the study of a defect (r²SCAN, against HSE06's band edges) gives interstitial Cl in Si2ON2 (Cmc21) a defect's formation energy in mid-gap, under the growth that favours it of 2.79 eV and a mid-gap cost of interstitial Cl from its element of 1.41 eV.

the study of a defect (r²SCAN, against HSE06's band edges) predicts that a Fe_i center in AgCuCdGeSe4 (I-4, tetragonal) has a defect's formation energy in mid-gap, under the growth that favours it of 1.53 eV and an interstitial's formation energy in mid-gap, from its element of 1.13 eV.

the study of a defect (r²SCAN, against HSE06's band edges) gives a Zn_Si center in SiB3 (Imma, orthorhombic) a defect's formation energy in mid-gap, under the growth that favours it of 1.55 eV.

the study of a defect (r²SCAN, against HSE06's band edges) gives a Co_i center in Cu2CdSnSe3S (Cm, monoclinic) a defect's formation energy in mid-gap, under the growth that favours it of 1.71 eV and an interstitial's formation energy in mid-gap, from its element of 1.46 eV.

the study of a defect (r²SCAN, against HSE06's band edges) gives a Be_i center in ordered Sn0.75Ge0.25O2 (Immm, orthorhombic) a defect's formation energy in mid-gap, under the growth that favours it of -1.17 eV and an interstitial's formation energy in mid-gap, from its element of -4.44 eV.

the study of a defect (r²SCAN, against HSE06's band edges, with one trapped carrier's self-interaction removed) predicts that interstitial F in ScAl3N4 (Cm) has a defect's formation energy in mid-gap, under the growth that favours it of 2.83 eV and an interstitial's formation energy in mid-gap, from its element of -1.74 eV.

the study of a defect (r²SCAN, against HSE06's band edges) predicts that a H_i center in ordered Sn0.25Ge0.5Si0.25 (I-42d, tetragonal) has a defect's formation energy in mid-gap, under the growth that favours it of 1.90 eV.

the study of a defect (r²SCAN, against HSE06's band edges) gives a Li_i center in LaNb7O12 (P2_1/c, monoclinic) a defect's formation energy in mid-gap, under the growth that favours it of 0.31 eV and an interstitial's formation energy in mid-gap, from its element of -1.55 eV.

the study of a defect (r²SCAN, against HSE06's band edges) gives a Cu_i center in Ca2ZrO4 (Pbam, orthorhombic) a defect's formation energy in mid-gap, under the growth that favours it of 2.75 eV and a mid-gap cost of interstitial Cu from its element of 2.75 eV.

the study of a defect (r²SCAN+rVV10, against HSE06's band edges) gives a substitutional vanadium impurity at the indium site in ordered In0.25Al0.75Sb (P-43m, cubic) a defect's formation energy in mid-gap, under the growth that favours it of 1.40 eV.

the study of a defect (r²SCAN, against HSE06's band edges, with one trapped carrier's self-interaction removed) predicts that a Sb_Ti center in ordered PbZr0.625Ti0.375O3 (Pm, monoclinic) has a defect's formation energy in mid-gap, under the growth that favours it of -0.28 eV.

the study of a defect (r²SCAN, against HSE06's band edges) gives an Ir_Ga center in GaTaO4 (Pnc2, orthorhombic) a defect's formation energy in mid-gap, under the growth that favours it of 0.96 eV.

the study of a defect (r²SCAN, against HSE06's band edges) predicts that an Au_i center in γ-Mg2GeO4 has a defect's formation energy in mid-gap, under the growth that favours it of 7.58 eV and an interstitial's formation energy in mid-gap, from its element of 7.58 eV.

the study of a defect (r²SCAN, against HSE06's band edges, with one trapped carrier's self-interaction removed) predicts that a Cl_i center in BaMg2O3 (Immm, orthorhombic) has a defect's formation energy in mid-gap, under the growth that favours it of 5.76 eV.

the study of a defect (r²SCAN, against HSE06's band edges, with one trapped carrier's self-interaction removed) predicts that a Cu_Zn center in ordered Mg0.5Zn0.5SiAs2 (I-4, tetragonal) has a defect's formation energy in mid-gap, under the growth that favours it of 0.06 eV.

the study of a defect (r²SCAN, against HSE06's band edges) gives interstitial Fe in wurtzite ZnS (P63mc) a defect's formation energy in mid-gap, under the growth that favours it of 2.53 eV and an interstitial's formation energy in mid-gap, from its element of 2.53 eV.

the study of a defect (r²SCAN, against HSE06's band edges, with one trapped carrier's self-interaction removed) gives a Na_i center in Bi3NbO7 (C222_1, orthorhombic) a defect's formation energy in mid-gap, under the growth that favours it of 1.26 eV and an interstitial's formation energy in mid-gap, from its element of -0.88 eV.

the study of a defect (r²SCAN+rVV10, against HSE06's band edges) gives an Ag_i center in ordered Mg0.5Cd0.5GeAs2 (I-4, tetragonal) a defect's formation energy in mid-gap, under the growth that favours it of 1.40 eV and an interstitial's formation energy in mid-gap, from its element of 1.40 eV.

the study of a defect (r²SCAN, against HSE06's band edges) predicts that a N_S center in ordered ZnSe0.875S0.125 (F-43m, cubic) has a defect's formation energy in mid-gap, under the growth that favours it of 1.63 eV and a defect's formation energy in mid-gap on its cheapest site, under the growth that favours it of 1.63 eV.

the study of a defect (r²SCAN, against HSE06's band edges) predicts that a Co_Sc center in B-type Sc2O3 has a defect's formation energy in mid-gap, under the growth that favours it of 0.48 eV.

the study of a defect (r²SCAN, against HSE06's band edges) gives an Al_i center in CdBe2Se3 (Fdd2, orthorhombic) a defect's formation energy in mid-gap, under the growth that favours it of 3.56 eV and an interstitial's formation energy in mid-gap, from its element of 3.21 eV.

the study of a defect (r²SCAN+rVV10, against HSE06's band edges) predicts that a Na_i center in ordered Mg0.25Cd0.75Te (P-43m, cubic) has a defect's formation energy in mid-gap, under the growth that favours it of 0.29 eV and an interstitial's formation energy in mid-gap, from its element of -0.90 eV.

the study of a defect (r²SCAN, against HSE06's band edges) gives interstitial Li in Ag2MgGeO4 (I-4) a defect's formation energy in mid-gap, under the growth that favours it of 0.92 eV and an interstitial's formation energy in mid-gap, from its element of -2.53 eV.

the study of a defect (r²SCAN+rVV10, against HSE06's band edges) gives interstitial Ag in InAsS3 (Cmc21) a defect's formation energy in mid-gap, under the growth that favours it of 0.81 eV and an interstitial's formation energy in mid-gap, from its element of 0.34 eV.